Computed values

PET-OMAD-S (machine-learned potential) run on Re3S4Se2 (space group No. 156) (remark: doubtful: it includes the strain energy of another functional's geometry) finished: formation energy from the elements = -0.24 eV per atom
SCAN+rVV10 run on HgMnBr6 (space group C2/m) finished: formation energy from the elements = -0.76 eV per atom
MACE-MPA-0 (machine-learned potential) run on Cu4Pd3Sn3 intermetallic (space group No. 156) finished: formation energy from the elements = -0.02 eV per atom
RPA@PBEsol run on WOs2Ni (space group P4/mmm) (remark: doubtful: it includes the strain energy of another functional's geometry) finished: formation energy from the elements = 0.06 eV per atom
DFT (r2SCAN) run on Ca3MgZn3 intermetallic (space group No. 44) finished: formation energy from the elements = -0.18 eV per atom
DFT (r2SCAN) run on YLuAl2O6 (space group P-3m1) finished: formation energy from the elements = -3.58 eV per atom
DFT-PBEsol run on Mn5S6 (space group P-31c) (remark: not the ground state) finished: formation energy from the elements = -0.59 eV per atom
SevenNet-0 (machine-learned potential) run on Ti3CrN4 (space group R-3m) finished: formation energy from the elements = -1.40 eV per atom